Computed values

GdOSi (C2/m, no. 12), V_Si⁰, calculated in a cell of 24 atoms
functional: DFT (r2SCAN)
remark: doubtful
net spin moment of the cell: 0.625 μB
largest spin moment on one atom: 6.916 μB

Mg2AgInS4 (Cm)
functional: PET-MAD-S 1.6 (machine-learned potential)
volume: 24 Å³/atom

AlBa2Zn2 (C2/m, no. 12)
functional: MACE-MPA-0 (machine-learned potential)
shear modulus (Hill average): 6.78 GPa
Young's modulus (Hill average): 18.28 GPa
Poisson's ratio (Hill average): 0.349
longitudinal speed of sound in a polycrystal: 2.478 km/s
transverse speed of sound in a polycrystal: 1.194 km/s
elastic Debye temperature: 128.3 K

As5PSc6(010) surface (C2/m, no. 12), 5.7-Å-thick slab
functional: DFT (PBEsol)
surface energy: 1.6 J/m2